CsP3O8 (space group P-1), element: P
functional: BSE on r2SCAN
BSE core-exciton binding energy of the first P K-edge peak: 2.5 eV
P K-edge XLD: 1.35 Mb

Li3Bi5(PO4)6 (space group P1), element: P, site: P3
functional: BSE on r2SCAN
BSE core-exciton binding energy of the first P K-edge peak: -1.7 eV
P K-edge XLD: 0.40 Mb